Formula & Space group & Case & Method & Remark & Result \\
\hline
amorphous In-Ga-Zn oxide (In:Ga:Zn = 3:2:1) & - & metal with a share of the trapped electrons at an O vacancy (charge 0) & LAK on r²SCAN geometries & such values missed their lab check, which had only other elements; a learned potential made the glass; some sites may ionize in a larger cell; some sites aren't minima in HSE06; some sites include a lasting rearrangement of the glass & size of the quadrupole coupling C_Q of ¹¹⁵In (mean over the 9 sites where it's bonded to 5 O) 196 MHz \\
hydroxylated α-cristobalite SiO$_2$(101) (4.9 OH/nm², single silanols) & - & etch step (*NH)SiF2(CH3) + HCl(g) → *NH2 + SiClF2(CH3)(g) (HCl breaking the last Si-N back bond), 1.63 nm² surface cell & r²SCAN+rVV10 & the saddle covers only a later part of the step & Si-Cl distance at the transition state (a bond that the reaction forms) 2.16 Å; N-H distance at the transition state (a bond that the reaction forms) 1.02 Å; Cl-H distance at the transition state (a bond that the reaction breaks) 2.39 Å; Si-N distance at the transition state (a bond that the reaction breaks) 2.09 Å \\
zinc-blende CdTe & F$\bar{4}$3m, #216 & palladium interstitial & HSE06 hybrid DFT & a lower state may be missing; this method missed its lab check on levels & zero phonon line (electron capture at charge +1) 1.34 eV; relaxation energy (electron capture at charge +1) 0.20 eV; mean phonon energy (electron capture at charge +1) 15 meV; lower bound on the Huang Rhys factor (electron capture at charge +1) 13.1; classical barrier to nonradiative capture (electron capture at charge +1) 1.66 eV; emission peak if radiative (electron capture at charge +1) 1.14 eV \\
O diffusion along the Σ5 (001) twist grain boundary in bcc Mo & - & - & r2SCAN meta-GGA & this method missed its lab check & activation energy including any defect formation (along [310]) 1.06 eV; activation energy including any defect formation (along [-130]) 1.06 eV \\
Pt on Si's site near the interface of pseudomorphic Si0.75Ge0.25 on Si(001) & - & 2.1 Å into the Si$_{0.75}$Ge$_{0.25}$ from interface 1, site bonded to 4 Si & HSE06 hybrid DFT & one site in one model & effective correlation energy U (charge +1) 0.18 eV; effective correlation energy U (charge 0) 0.66 eV; effective correlation energy U (charge -1) 0.31 eV \\
P-4m2 Si$_3$Ge with 1.9×10²⁰ Al atoms/cm³ occupying 0.521% of the Si positions & - & ordered (non-random) alloy, ordered array of neutral dopants, site adjacent to 2 Si and 2 Ge atoms, undoped-host r2SCAN cell, site point group C2v, SOC off & r2SCAN meta-GGA & the same calculation in HSE06 missed its lab check; another form is close in energy, and other methods may prefer it & optical effective mass (undoped host with as many holes in rigid bands) 0.315 m_e; unscreened plasma energy (undoped host with as many holes in rigid bands) 0.908 eV \\
Pb$_2$ZrTiO$_6$ & R3m, #160 & platinum interstitial, chemical potentials referenced to the elemental phases & rev-vdW-DF2 with HSE06 band edges & a lower state may be missing; not checked against measurements & formation energy with Fermi level in mid gap 2.81 eV; most stable charge with Fermi level in mid gap 2 e \\
COOH* ⟶ CO$_2$* + H* on the Si-terminated ZrSi$_2$(021) surface (c < a < b) & - & - & harmonic transition-state theory on rev-vdW-DF2 & this method missed its lab check on barriers & log10 of the forward rate constant in s⁻¹ (200 °C) 7.3; log10 of the forward rate constant in s⁻¹ (300 °C) 8.2; log10 of the forward rate constant in s⁻¹ (400 °C) 8.8; log10 of the backward rate constant in s⁻¹ (300 °C, per site at unit coverages) 5.3 \\
HfO2 & Pca21 & Y on Hf's site next to a vacancy of O, charge +2, spin 1/2, on the O site with 3 Hf at a mean 2.10 Å, about C1 symmetry, nucleus: Hf with 7 O at 2.05 to 2.21 Å, 2.13 Å from the atom with the most spin & PBEsol on HSE06 geometries & the electron may be partly the host's own; the isotropic part lacks core polarization & isotropic ¹⁷⁷Hf hyperfine coupling a -17.1 MHz; axial ¹⁷⁷Hf hyperfine coupling b (A∥ = a + 2b) 0.42 MHz \\
zinc-blende ZnSe & F$\bar{4}$3m, #216 & selenium-on-zinc antisite defect, net magnetization 0 μB (q = 0), 1 μB (q = -1) & HSE06 hybrid DFT & one vibration describes it poorly; from an extrapolated curve; such values missed their lab check & Huang Rhys factor (charge -1, from the geometry of charge 0) 100 \\
rutile GeO$_2$ & P4$_2$/mnm, #136 & argon interstitial, in the lowest-energy configuration along its migration path & r2SCAN meta-GGA & not checked against measurements & relaxation volume (charge 0) 22.7 Å³ \\
amorphous HfO2 on amorphous InGaZn4O7 & - & O atom (bonded to 2 Zn at 2.04 to 2.12 Å, 1 Hf at 2.06 Å and 1 In at 2.34 Å; 2.3 Å from the defect's centre; 1.0 Å into the amorphous InGaZn4O7 from the interface) at an O vacancy (charge 0; 0.6 Å into the amorphous InGaZn4O7 from the interface) in a stack & PBEsol ΔSCF on HSE06 geometries & atoms' shifts narrowly missed their lab check; one small model of the interface & core-level O 1s binding-energy shift (relative to the same atom without the defect) 0.33 eV; initial-state part of the O 1s shift (relative to the same atom without the defect) 0.47 eV; final-state (screening) part of the O 1s shift (relative to the same atom without the defect) -0.14 eV \\
intermediate in the aqueous oxidation of the Si-Si bond of Si(OH)3-Si(OH)3 (a cluster model of silicon) by HO2⁻ & - & 3 further explicit waters, etchant at 1 mol/L, multistep oxidation; at this point: with the bond whole & B3LYP-D4/C-PCM & - & Si-Si distance (bond to the leaving group) 2.378 Å \\
2H-MoTe2 & P63/mmc & Ba on Mo's site & r²SCAN+rVV10 with HSE06 band edges & not converged with the cell's size & transition level above valence band (-1/-2) 0.88 eV; transition level below conduction band (-1/-2) 0.31 eV \\
BP & F$\bar{4}$3m, #216 & Mn on B's site at the P core of the 30° Shockley partial, Burgers vector 1/6⟨112⟩, line along ⟨110⟩, glide plane (111), core structure: glide set, with its core atoms paired along the line, one defect per 12.8 Å of line & HSE06 on r²SCAN geometries & not checked against measurements & most stable charge state (at the core, Fermi level at mid-gap) 0.00 e; most stable charge state (in the bulk, Fermi level at mid-gap) -1 e; transition level above the bulk valence band (0/-2, at the core) 1.10 eV; transition level above the bulk valence band (+2/0, in the bulk) 0.05 eV; transition level above the bulk valence band (0/-1, in the bulk) 0.93 eV \\
P21/c monoclinic phase of ZrO$_2$ with Ce dopants occupying 6.25% of cation sites & - & epitaxially strained to the (111) plane of the polar phase at +1% biaxial strain, in its own lowest-energy orientation, single Zr$_{30}$Ce$_2$O$_{64}$ SQS & GGA-PBEsol & not checked against measurements & energy relative to the polar Pca21 film 21.8 meV per formula unit \\
rearranged bare monoclinic ZrO$_2$(001) after adsorption of 11.2 HCl/nm² & - & 1.07 nm² surface cell & r²SCAN+rVV10 & a rebuilt layer, which a real surface needn't reach & number of broken back bonds in the cell 5 \\
gas-phase dissociation Zr(NHtBu)(OMe)3⁻ → Zr(OMe)3 + NHtBu⁻ & - & - & ωB97M-V//ωB97X-D3(BJ) & not checked against measurements; the ion is at best metastable & dissociation energy at 0 K 2.77 eV \\
zircon-type HfSiO$_4$ & - & silicon monovacancy, charge +2, spin 2, about Cs symmetry, nucleus: Hf with 8 O at 2.06 to 2.30 Å, 4.68 Å from the atom with the most spin & HSE06 hybrid DFT & a lower, rearranged state exists; the state is in doubt; the isotropic part lacks core polarization & principal ¹⁷⁷Hf hyperfine value (smallest in size) -7.21 MHz; principal ¹⁷⁷Hf hyperfine value (middle in size) -7.95 MHz; principal ¹⁷⁷Hf hyperfine value (largest in size) -8.09 MHz \\
a single In adatom on Si(100)-(2×1), with one Cl on each dimer atom & - & - & r²SCAN+rVV10 & may depend on the cell and k-mesh & distance to the nearest Cl atom (at its lowest site) 3.03 Å; height above the clean surface's outermost atom (at its lowest site) 1.42 Å; Bader charge (at its lowest site) 0.78 e; magnitude of its Hirshfeld spin moment (at its lowest site) 0.00 μB \\
reaction Rh(C2H4)2(acac)* → Rh(CH3C(O)CHC(CH2)O)(C2H4)2* + H* on Rh(111) precovered with 11.4 Al per nm² & - & 1.57 nm² cell, acac: acetylacetonate & r²SCAN+rVV10//rev-vdW-DF2 & the same calculation in rev-vdW-DF2 missed its lab check on clean surfaces' barriers; the surface itself rearranges; it may split as it lands; the layer has a lower arrangement that the search missed; the barrier may be far too high, as the path may not begin at the reactant's lowest pose; the search may have missed a lower arrangement of the layer; the slab's lower magnetic state isn't used & activation barrier from the adsorbed reactant 2.10 eV \\
single adsorbed silver atom on (111)-oriented copper strained 3% in biaxial tension & - & - & RPBE & not checked against measurements & hopping diffusion barrier in the easiest direction 0.044 eV \\
α-Al2O3 & R-3c & La on Al's site next to interstitial O, charge -1, spin 1/2, about C1 symmetry, nucleus: Al with 6 O at 1.80 to 2.05 Å, 2.41 Å from the atom with the most spin & PBEsol on HSE06 geometries & this charge is never the stable one & quadrupole coupling eQVzz/h of ²⁷Al -6.51 MHz; net spin on the atom (in its Voronoi cell) -0.004 electrons \\
amorphous In-Ga-Zn-O (In:Ga:Zn = 2:3:1) & - & Zn atom (bonded to 4 O at 1.92 to 2.01 Å), pristine structure from quench run 6 & HSE06 on r²SCAN geometries & such values missed their lab check; a learned potential made the glass & quadrupole coupling C_Q of ⁶⁷Zn -18.7 MHz \\
gas-phase InH$_2$Cl···AlH$_3$ adduct formed prior to ligand exchange to InH$_3$ and AlH$_2$Cl & - & spin singlet & ωB97X-D3(BJ) & - & entropy at 298 K and 1 bar relative to the separated reactants -140.4 J/(mol K); In-Al distance (additional bond between the two reactants) 2.72 Å; In-Al Mayer bond order (additional bond between the two reactants) 0.34; H-Al distance (additional bond between the two reactants) 1.75 Å; H-Al Mayer bond order (additional bond between the two reactants) 0.53; total Hirshfeld charge on the first reactant's atoms 0.04 e \\
a shorted capacitor of polar (Pca21) Hf0.5Zr0.5O2 (001) between O-ended IrO2(100) electrodes & - & 8 cation planes thick, ordered alloy, rutile IrO2 strained to fit the film, abrupt single-domain model, polarization counted from cubic fluorite, with 1/2 O added for each outermost cation at its top interface, polarized toward the top interface, reached by spontaneous reversal from the opposite polarity & PBEsol with a finer k-mesh on r²SCAN+rVV10 geometries & not checked against measurements; the reference film became distorted at an interface; includes any change in the interface's reconstruction & energy change from the stoichiometric interface (relative to O2 at 0 K, uncorrected, with the stoichiometric capacitor polarized the opposite way) -0.34 eV per O added \\
the aqueous equilibrium [Au(C3H4N2)(H2O)3]³⁺ ⇌ [Au(C3H4N2)(OH)(H2O)2]²⁺ + H⁺ & - & ligand, in any protonation state: pyrazole & LC-ωPBE-D3(BJ)/SMD//B3LYP-D4 with no outer waters and a literature proton hydration energy & the same calculation in ωB97M-V/SMD missed its lab check; the method's mean absolute error on like measurements is 4.1 log units & pKa at 25 °C -14.6 \\
NaCl & Fm$\bar{3}$m, #225 & fully relaxed (111)[11$\bar{2}$] shear deformation & GGA-PBEsol & past the first instability in r2SCAN & true shear stress (at 28% shear strain) 4.13 GPa; true shear stress (at 31.5% shear strain) 4.39 GPa; true shear stress (at 35% shear strain) 4.55 GPa; true shear stress (at 38.5% shear strain) 4.64 GPa; true shear stress (at 42% shear strain) 4.68 GPa; true shear stress (at 45.5% shear strain) 4.62 GPa \\
gaseous PtF6 & - & 10 Pa in a N$_2$ background of 100 Pa & unimolecular rate theory on CCSD(T)//PBE0-D3(BJ) & the same calculation in ωB97M-V missed its lab check on main-group rates; spin-orbit coupling is treated only roughly & log10 of an upper bound on the total one-step unimolecular decomposition rate in s⁻¹ (100 °C) -7.7; log10 of an upper bound on the total one-step unimolecular decomposition rate in s⁻¹ (200 °C) -3.0; log10 of an upper bound on the total one-step unimolecular decomposition rate in s⁻¹ (300 °C) -0.2; log10 of an upper bound on the total one-step unimolecular decomposition rate in s⁻¹ (400 °C) 1.7; temperature at which an upper bound on the total one-step unimolecular decomposition rate reaches 0.01 s⁻¹ 230 °C \\
interstitial Sc in amorphous BN with sp²-hybridized bonding & - & net charge +2, Fermi energy at midgap, cell average over ground-state sites & DD-PBE0 on r²SCAN geometries & not checked against measurements; the glass is a bond-switching model; charge or spin leaves the guest in some cells; the guest binds to a flaw of the glass in some cells; the glass settled further in some cells & solution energy (against a free Sc atom) -6.05 eV \\
amorphous In-Zn-O with In:Zn = 1:2 & - & Zn atom (neighbours O at 2.00, 2.02 and 2.06 Å; H at 1.61 Å; nearest metal Zn at 3.07 Å; 1.61 Å from the defect) at an O vacancy with one H 2.4 Å away (charge -1; as H on metal; the missing O was bonded to 2 In and 2 Zn; the metals nearest to the vacant site are In at 1.8 Å, Zn at 2.2 Å, In at 2.4 Å, Zn at 2.4 Å and Zn at 3.5 Å) & r2SCAN meta-GGA & such values missed their lab check; a learned potential made the glass; it may ionize in a larger cell; metals trap two of the electrons, and in HSE06 such forms are almost never as stable as charge +1; the sign means little, as η is near 1 & quadrupole coupling C_Q of ⁶⁷Zn 18.3 MHz; field-gradient asymmetry η 0.91 \\
bare Nb(110) & - & ordered monolayer of the amine C4H11N (R-NH2 → RNH2*, R = butyl), 4.34 molecules per nm², 1 per cell & rev-vdW-DF2 & this kind of calculation missed its lab check; such tilts were far too large & tilt of the tails from the surface normal 37 degrees \\